Compound, Symmetry, System, Theory, Remark, Result, experiment
NiMgF5, #15, -, CAM-B3LYP, not the ground state; doubtful, computed largest Eg near the Fermi energy 6.175 eV, -
wurtzite MgSe, #186, "Bi-on-Mg substitution (BiMg), 1 in 24", TASK, -, computed largest Eg near the Fermi energy 1.726 eV; computed HOMO-LUMO gap 1.498 eV, "undoped MgSe (zincblende, F-43m): band gap 4.0 eV"